{"formula": "NaLi2AsI6", "sg": "R3", "xc": "HSE06", "calculated band gap [eV]": 3.10}